a 4-atom Ni cluster on θ-TaN(0001), with a full layer of NH in the places of the next N (lowest form found, unreacted with the surface) was studied in r2SCAN+rVV10 (remark: this method missed its lab check; a lower flat form between the capping groups may have been missed; a much lower form may have been missed; rests on an intact structure that is metastable against reacting with the surface; the program warned about an electronic state; the slab's magnetism may be an artefact; a cluster changed between flat and heaped in this method; the flat form may be barely stable, or a saddle; an idealized termination), where its energy required to detach a single atom from the cluster onto the bare surface as an isolated adatom equals 0.85 eV. Within rev-vdW-DF2, a 6-atom Nb cluster on monolayer MoS2 (lowest form found, unreacted with the surface) (remark: the same calculation in r2SCAN+rVV10 missed its lab check; rests on an intact structure that is metastable against reacting with the surface) is found to have an energy required to detach a single atom from the cluster onto the bare surface as an isolated adatom of 3.21 eV, an energy to split into supported clusters of 4 and 2 atoms of 3.51 eV and an energy to split into supported clusters of 3 and 3 atoms of 3.32 eV. Fe_4/TiN(111)-Ti (clean surface, Ti-terminated) (most stable cluster geometry obtained, surface reaction not included) was studied in r2SCAN+rVV10 (remark: this method missed its lab check; the program warned about an electronic state; the slab's magnetism may be an artefact; its magnetic state differs between methods), where its energy required to detach a single atom from the cluster onto the bare surface as an isolated adatom equals 0.44 eV. Within RPBE, Ir_4 cluster adsorbed on Cu(100) (most stable cluster geometry obtained, surface reaction not included) (remark: the same calculation in r2SCAN+rVV10 missed its lab check; a larger cell may hold a lower, longer shape; rests on an intact structure that is metastable against reacting with the surface) is found to have an energy required to detach a single atom from the cluster onto the bare surface as an isolated adatom of 1.16 eV. a 5-atom Pd cluster on hydroxylated α-Al2O3(0001), with 15.3 bridging OH per nm² (lowest form found, unreacted with the surface) was studied in rev-vdW-DF2 (remark: the same calculation in r2SCAN+rVV10 missed its lab check; may include a change of the surface itself), where its energy required to detach a single atom from the cluster onto the bare surface as an isolated adatom equals 1.35 eV. a 3-atom Cu cluster on Ru(0001), with a full layer of H in fcc hollows (most stable cluster geometry obtained, surface reaction not included) was studied in RPBE (remark: the same calculation in r2SCAN+rVV10 missed its lab check; rests on an intact structure that is metastable against reacting with the surface), where its energy required to detach a single atom from the cluster onto the bare surface as an isolated adatom equals 0.83 eV. Within rev-vdW-DF2, 3-atom Mo cluster supported on α-cristobalite SiO2(101) with a single-silanol density of 4.9 nm⁻² (most stable cluster geometry obtained, surface reaction not included) (remark: the same calculation in r2SCAN+rVV10 missed its lab check; may include a change of the surface itself; rests on an intact structure that is metastable against reacting with the surface; the flat form isn't level) is found to have an energy required to detach a single atom from the cluster onto the bare surface as an isolated adatom of 3.05 eV. Within RPBE, W_4 cluster adsorbed on Ti(0001) (most stable cluster geometry obtained, surface reaction not included) (remark: the same calculation in r2SCAN+rVV10 missed its lab check; rests on an intact structure that is metastable against reacting with the surface; the slab's magnetism may be an artefact) is found to have an energy required to detach a single atom from the cluster onto the bare surface as an isolated adatom of 1.30 eV.